Simulation summary

[transition-state theory on r2SCAN+rVV10 (no better than guessing on published processes)] bare Ru(0001) versus amorphous SiO2 with 4.1 OH per nm², initial uptake of (cyclopentadienyl)tris(dimethylamido)hafnium after the inhibitor butanal (100 Pa; a layer with a one-molecule gap in each cell wherever it stays), precursor at 10 Pa (remark: this method missed its lab check on sticking probabilities; first steps on ideal surfaces, not a film's selectivity; one patch of a glass that a learned potential made; the slab has a lower form; this approach missed its lab check on selectivity; uptake on Ru(0001) may be too high): log10(R_Ru(0001)/R_SiO2) for uptake at 150 °C = -3.3, log10(R_Ru(0001)/R_SiO2) for uptake at 250 °C = -4.7, log10(R_Ru(0001)/R_SiO2) for uptake at 350 °C = -5.7
[r2SCAN+rVV10] monoclinic (P21/c) HfO2 with Ti on 6.25% of the cation sites, clamped to the polar phase's (001) plane at +2% biaxial strain, in its own lowest orientation, one quasi-random Hf30Ti2O64 cell: β = 99.6 deg, volume per cation = 34.12 Å3, mean of the two in-plane normal stresses (positive in tension) = -0.2 GPa
[RPBE-D3//r2SCAN+rVV10] HNMe2 adsorbed on hydroxylated wurtzite ZnO(10-10), with 3.0 terminal OH, 3.0 bridging OH and 3.0 H2O per nm², molecular adsorption, coverage 0.75 nm⁻² (remark: not checked against measurements): adsorption energy (negative if bound) = -0.70 eV
[r2SCAN with HSE06 band edges + a polaron self-interaction correction] ordered Hf0.5Zr0.5O2 [Cmmm], Y_Hf center (remark: less sure for a partly filled d or f shell; the host's gap may be too narrow; this method missed its lab check): acceptor level (0/-) above Ev = 0.59 eV, acceptor level (0/-) below Ec = 4.71 eV
[ωB97M-V//ωB97X-D3(BJ)] electron-impact cracking of SnFCl gas to SnF⁺ + Cl + 2e⁻ (remark: not checked against measurements): thermochemical onset at 0 K = 11.26 eV
[PBE0-D3(BJ)//ωB97X-D3(BJ)] gaseous VCl3(NHMe), name: trichloro(methylamido)vanadium (remark: not checked against measurements; the double hybrid and the other functionals disagree): first vertical ionization energy = 8.79 eV
[r2SCAN+rVV10] 4-layer stack of H-MoTe2 in AbA BcB CaC AcA stacking, stacking listed bottom to top, anions in uppercase: Δz between the facing atomic planes of layers 1 and 2 (bottom layer = 1) = 3.568 Å, Δz between the facing atomic planes of layers 2 and 3 (bottom layer = 1) = 3.564 Å, Δz between the facing atomic planes of layers 3 and 4 (bottom layer = 1) = 3.527 Å
[PBEsol on r2SCAN geometries] surface obtained by adding 5.6 F atoms per nm² to the bare (100) face of TiN, recoil ejection of TiF from the surface, TiF launched as a whole along the outward normal, its Ti having 5 bonds to surface N and lying 1.79 Å below the outermost atom, 0.71 nm² surface cell, T = 0 K (remark: not checked against measurements): energy to remove a neutral TiF fragment to infinity without any relaxation = 9.12 eV
[one-shot HSE06 on r2SCAN+rVV10 orbitals and geometries] unsupported (011) nanosheet comprising 8 cationic layers of orthorhombic Pca21-HfO2, polarization along c, NH substituted for O on both surfaces, 1 per surface per 37 Å² cell (remark: this method missed its lab check; it may have no barrier to the lower form; sensitive to the arrangement of H; only metastable; the k-mesh can miss a band edge): bulk-referenced IP on the positive side of the polarization = 6.31 eV, IP (bulk VBM, P⁻ surface) = 7.59 eV
[scalar-relativistic MP2] Ar + Cd system (two neutral atoms in free space), lowest electronic state found, relative to the separated-atom limit (remark: not checked against measurements): interatomic potential energy U(r) at r = 0.8 Å = 326.0 eV, interatomic potential energy U(r) at r = 0.9 Å = 203.0 eV, interatomic potential energy U(r) at r = 1 Å = 132.0 eV, interatomic potential energy U(r) at r = 1.1 Å = 88.70 eV, interatomic potential energy U(r) at r = 1.2 Å = 60.74 eV, interatomic potential energy U(r) at r = 1.3 Å = 41.95 eV
[r2SCAN+rVV10] hydrogenated amorphous silicon carbonitride (SiCN:H) with 39% H (modelled as Si36N22C28H54), reaction Si-H + H2O → Si-OH + H2 of one molecule with one Si-H bond, at one 1.5 Å bond picked for a low transition state, with the attacked Si bonded to 1 H, 1 N and 2 C, and the leaving H to 1 Si, with the molecule beside it, before it reacts (remark: the glass is a bond-switching model): d(Si–H) between the attacked and leaving atoms = 1.50 Å, d(Si–O) between the attacked atom and the O from the molecule = 4.11 Å, interatomic distance between the reacting molecule's O and the migrating H = 0.97 Å, r(H···H) between the transferring and leaving atoms = 3.17 Å
[r2SCAN-D4//ωB97X-D3(BJ)] e + CH3CF2CH3 → CH3 + CH3CF2+ + 2e (dissociative ionization, gas phase), parent molecule: 2,2-difluoropropane: thermochemical onset at 0 K = 11.48 eV
[ωB97M(2)//PBE0-D3(BJ)] gas-phase reaction AuMe(thf) → AuMe + THF, thf: tetrahydrofuran (remark: this method missed its lab check): bond dissociation enthalpy, ΔH_298 = 94.1 kJ/mol
[LAK] C14 Be2W, r2SCAN-optimized geometry: G/A (ballistic) across (0001) = 0.461 ×10¹⁵ S/m², G/A (ballistic) across (10-10) = 0.331 ×10¹⁵ S/m², G/A (ballistic) across (11-20) = 0.336 ×10¹⁵ S/m², G/A (ballistic) across (10-11) = 0.363 ×10¹⁵ S/m²
[ωB97M-V//ωB97X-D3(BJ)] gas-phase dissociative electron attachment e⁻ + Hf(SiH3)(OMe)3 → Hf(SiH3)(OMe)2 + OCH3⁻ (remark: not checked against measurements): thermochemical onset at 0 K = 3.96 eV
[r2SCAN+rVV10] (La, W) co-doped rutile TiO2 with 2 La and 1 W on Ti sites in 8 formula units, most stable configuration found, fully relaxed cell, P1 symmetry (remark: not checked against measurements; the rutile cell is partly reconstructed): mean lanthanum–ligand distance = 2.484 Å, shortest La bond length = 2.369 Å, ECN of La = 6.8, maximum atomic displacement of La relative to its ideal position = 0.63 Å, mean titanium–ligand distance = 1.877 Å, shortest Ti bond length = 1.727 Å
[r2SCAN+rVV10] amorphous SiO2 surface with 1.4 free OH/nm², etch step (*O)3Si(OH) + HF(g) → (*O)2SiF(OH) + *OH (HF breaking the Si-O back bond), Si site with initial Si-O bond lengths of 1.62, 1.64, 1.64 and 1.66 Å, cleavage of the 1.64 Å bond, 1.45 nm² surface cell (remark: this method missed its lab check on barriers; one patch of a glass that a learned potential made; one site of one small amorphous model; the surface is metastable, as it has a lower form): transition-state energy relative to the separated reactants = 0.41 eV, reverse barrier = 0.58 eV
[rev-vdW-DF2] Cu(acac)2 adsorbed on Al-terminated θ-CuAl2(001) precovered with 2.7 C2H5 per nm², 1.83 nm² cell, acac: acetylacetonate (remark: the surface itself rearranges; a bond is so stretched that an adsorbate may be little more than its pieces; it may split as it lands): intramolecular Cu–O bond length of the adsorbed species = 1.97 Å
[transition-state theory on r2SCAN-D4//PBE0-D3(BJ) with Lindemann falloff] gas-phase reaction Al(CH3)2I → Al(CH2)I + CH4 (remark: the same calculation in ωB97M-V missed its lab check on main-group rates): log10(k/s⁻¹) at 300 °C and 100 Pa N2 = -15.7
[transition-state theory on PBE0-D3(BJ)] gas-phase reaction ZnCl(OEt) → ZnCl(OH) + C2H4 (remark: not checked against measurements): log10 of the first-order rate coefficient at the high-pressure limit, in s⁻¹, at 200 °C = -14.0, log10 of the first-order rate coefficient at the high-pressure limit, in s⁻¹, at 300 °C = -9.2, log10 of the first-order rate coefficient at the high-pressure limit, in s⁻¹, at 400 °C = -5.8
[ωB97M-V//PBE0-D3(BJ)] gas-phase reaction Sb(iPr)Cl2 → SbCl2 + iPr: bond dissociation enthalpy, ΔH_298 = 223.2 kJ/mol, reaction Gibbs free energy at 298 K and 1 bar = 167 kJ/mol, reaction Gibbs free energy at 500 K and 1 bar = 128 kJ/mol, reaction Gibbs free energy at 700 K and 1 bar = 90 kJ/mol
[optB88-vdW//rev-vdW-DF2] SiHCl* → SiH* + Cl* step on the Ni-terminated δ-Ni2Si(100) slab (axes b < a < c) (remark: not checked against measurements): reaction energy for separately adsorbed reactants and products = -0.07 eV
[HSE06 on r2SCAN geometries] amorphous InGaZnO4 quenched at 3 K/ps, O atom (bonded to 2 In, 1 Ga and 1 Zn; to 2 In and 1 Ga without the defect; 2.10 Å from the defect) at an O vacancy holding two H (charge 0; as two H on metals; the missing O was bonded to 2 In and 1 Zn; nearest metals In at 2.0 Å, In at 2.1 Å, Zn at 2.2 Å, Ga at 2.9 Å and Zn at 3.3 Å) (remark: such values missed their lab check; a learned potential made the glass): ¹⁷O quadrupole coupling C_Q (eQV_zz/h) = 2.25 MHz
[rev-vdW-DF2] S in place of one Ru atom 0.7 Å below the Ru(10-10) surface, S relaxes off the site (remark: this method missed its lab check on pure metals): S-for-Ru substitutional energy with μ(S) = E(H2S, gas) − E(H2, gas) and μ(Ru) = E(solid Ru) per atom = -1.30 eV, energy of segregation from the corresponding site 4.6 Å deep to this site (negative if favorable) = -3.17 eV
[r²SCAN] monoclinic (P21/c) ZrO2 with Cd on 9.38% of the cation sites and compensating vacancies on 4.69% of the O sites, stress-free, one quasi-random Zr29Cd3O61 cell (remark: not checked against measurements; the polar phase is strongly distorted): energy relative to the polar o-phase (Pca2_1) = -41.3 meV per formula unit
[rev-vdW-DF2] Si2H6 adsorbed on Si-terminated NbSi2(10-12) precovered with 5.2 I per nm², slab cell with a surface area of 1.53 nm² (remark: a rough estimate, and no saddle): energy required to push the molecule through the adsorbed layer, relative to the gas = 0.16 eV
[PBE0-D3(BJ)//ωB97X-D3(BJ)] electron-induced heterolytic cleavage RhH2Cl → RhHCl⁺ + H⁻ with isomerization of the cation in the gas phase (remark: not checked against measurements; a species has a lower, rearranged form): thermochemical onset at 0 K = 10.04 eV
[transition-state theory on rev-vdW-DF2//r2SCAN+rVV10] clean Pt(111) surface, reaction Hf(NMe2)4 → Hf(NMe2)3* + NMe2* (Hf(NMe2)4 = tetrakis(dimethylamido)hafnium) at a full inhibitor layer of 3-hexyne (bound by hexyne → C6H9* + ½ H2; 3.0 per nm²), A = 1.67 nm², P = 10 Pa (remark: not checked against measurements; from a constrained structure, not a true saddle; with estimated vibrations): log10(k/s⁻¹) from the adsorbed state at 250 °C = -36.5
[transition-state theory on rev-vdW-DF2 with r2SCAN+rVV10's prefactor] lone C ad-atom directly on AlN(10-10), with no layer in between (remark: the same calculation in r2SCAN+rVV10 missed its lab check on barriers; the program warned about an electronic state): adatom hop rate per path along the easy diffusion direction at 25 °C = 1.5e-21 s⁻¹, adatom hop rate per path along the easy diffusion direction at 100 °C = 9.5e-15 s⁻¹, adatom hop rate per path along the easy diffusion direction at 250 °C = 5.7e-07 s⁻¹, adatom hop rate per path along the easy diffusion direction at 400 °C = 0.012 s⁻¹
[ωB97M-V//r2SCAN+rVV10] amorphous Al2O3 film surface with an areal OH density of 7.2/nm², reaction HfI4 → HfI3* + I*, in-plane cell area 1.11 nm² (remark: not checked against measurements; one patch of a glass that a learned potential made; other bonds change too; the slab has a lower form): adsorbed-product state energy with respect to the isolated reactants = -2.60 eV
[DD-r2SCAN] tetragonal germania, Ti_Ge center, ground-state configuration in each charge state (remark: not checked against measurements): V_rel (q = 0) = 3.5 Å3, strain derivative of the formation energy in charge state 0 under tensile biaxial strain in the (001) plane = -67 meV/%, strain derivative of the defect formation energy under uniaxial tension along [100], charge state 0 = -18 meV/%
[r2SCAN+rVV10] pristine rutile TiO2(110) after adsorption of 2.6 HBr/nm², 1.15 nm² slab cell (remark: sensitive to the slab's thickness): q_Ti from Bader analysis before modification, averaged over surface Ti that will bond to 1 added Br = 2.33 e, mean atoms-in-molecules (AIM) Bader charge after the modification for surface Ti having 1 added Br in its coordination shell = 2.30 e, avg. Ti-O back bond length, surface before modification, intact bonds, surface Ti with 1 added Br = 1.911 Å, dbb(Ti–O), mean over intact back bonds, after modification, surface Ti bonded to 1 added Br = 1.984 Å